NbCl₅ on the bare CoSi₂(111) surface, terminated by a complete Si-Co-Si trilayer, adsorbed without dissociation, 0.91/nm²; r2SCAN+rVV10 (remark: not checked against measurements; partly dissociated, with a bond stretched by over 18%; at best metastable, as a reacted form is lower in r2SCAN+rVV10); ΔE_ads (negative means binding) -2.05 eV